Simulation summary

When Ir4La3Mg7 (C2/m) is calculated with DFT-r2SCAN, the states at the Fermi level per eV per atom of its element (La 5d) is 0.60, the states at the Fermi level per eV per atom of its element (La 4f) is 0.070 and the states at the Fermi level per eV per atom of its element (Ir 5d) is 0.27.

When Cu4La2MgZn3 (P-4m2) is calculated with DFT-r2SCAN, the states at the Fermi level per eV per atom of its element (La 5d) is 1.50, the states at the Fermi level per eV per atom of its element (La 4f) is 0.14, the states at the Fermi level per eV per atom of its element (Cu 3d) is 0.097 and the states at the Fermi level per eV per atom of its element (Zn 3d) is 0.010.

When K6InS4 (P63mc) is calculated with r2SCAN+rVV10, the states at the Fermi level per eV per atom of its element (In 5s) is 0.14, the states at the Fermi level per eV per atom of its element (In 5p) is 0.031 and the states at the Fermi level per eV per atom of its element (S 3p) is 0.041.

When Cu8InMg3 (P3m1) is calculated with DFT-r2SCAN, the states at the Fermi level per eV per atom of its element (Cu 3d) is 0.10, the states at the Fermi level per eV per atom of its element (In 5s) is 0.066 and the states at the Fermi level per eV per atom of its element (In 5p) is 0.83.

We ran DFT-r2SCAN on Cu3GaY4 (R-3m) and found that its states at the Fermi level per eV per atom of its element (Y 4d) is 0.78, its states at the Fermi level per eV per atom of its element (Cu 3d) is 0.11, its states at the Fermi level per eV per atom of its element (Ga 4s) is 0.021 and its states at the Fermi level per eV per atom of its element (Ga 4p) is 0.53.

We ran DFT-r2SCAN on CS4Sc8Se3 (R-3m) and found that its states at the Fermi level per eV per atom of its element (Sc 3d) is 0.76, its states at the Fermi level per eV per atom of its element (C 2p) is 0.045, its states at the Fermi level per eV per atom of its element (Se 4p) is 0.064 and its states at the Fermi level per eV per atom of its element (S 3p) is 0.059.

We ran DFT-r2SCAN on TaVWMo (F-43m) and found that its states at the Fermi level per eV per atom of its element (Ta 5d) is 0.67, its states at the Fermi level per eV per atom of its element (V 3d) is 1.34, its states at the Fermi level per eV per atom of its element (W 5d) is 0.42 and its states at the Fermi level per eV per atom of its element (Mo 4d) is 0.47.

When Ba10MnO20Ru4 (I4/mmm) is calculated with r2SCAN+U, the states at the Fermi level per eV per atom of its element (Ba 5d) is 0.047, the states at the Fermi level per eV per atom of its element (Mn 3d) is 0.16, the states at the Fermi level per eV per atom of its element (Ru 4d) is 1.68 and the states at the Fermi level per eV per atom of its element (O 2p) is 0.17.

We ran DFT-r2SCAN on Co3La5 (P-1) and found that its states at the Fermi level per eV per atom of its element (La 5d) is 0.72, its states at the Fermi level per eV per atom of its element (La 4f) is 0.072 and its states at the Fermi level per eV per atom of its element (Co 3d) is 0.48.

When olivine-type S4Yb2Zn is calculated with DFT-r2SCAN, the states at the Fermi level per eV per atom of its element (Yb 5d) is 0.014, the states at the Fermi level per eV per atom of its element (Yb 4f) is 0.77, the states at the Fermi level per eV per atom of its element (Zn 3d) is 0.010 and the states at the Fermi level per eV per atom of its element (S 3p) is 0.12.

When CaNi9Zr2 (R-3m) is calculated with DFT-r2SCAN, the states at the Fermi level per eV per atom of its element (Ca 3d) is 0.24, the states at the Fermi level per eV per atom of its element (Zr 4d) is 0.66 and the states at the Fermi level per eV per atom of its element (Ni 3d) is 0.82.

When Al2CoTi (P4/mmm) is calculated with DFT-r2SCAN, the states at the Fermi level per eV per atom of its element (Ti 3d) is 0.90, the states at the Fermi level per eV per atom of its element (Co 3d) is 0.42 and the states at the Fermi level per eV per atom of its element (Al 3p) is 0.12.